Crystal & Case & Method & Remark & ω$_{harm}$ (intensity-weighted mean) [cm-1] & ν̃_harm with H replaced by ²H [cm-1] \\
\hline
hydroxylated α-cristobalite SiO$_2$(101) (single silanols, 4.9 OH/nm²) & band of the Si-O stretch of OH bonded to Hf and Si (mixed with the torsion of OH bonded to Si; 2 modes per cell) at the reacting site before the step Hf-O-H* + ZnEt2 → Hf-O-ZnEt* + C2H6 (earlier: HfCl4 binds at O-H and loses Cl as HCl, then H2O replaces the grafted group's Cl with OH, releasing HCl (three times)), supercell cross-section 1.6 nm² & r2SCAN+rVV10 & such values missed their lab check in r2SCAN+rVV10 & 843 & 734 \\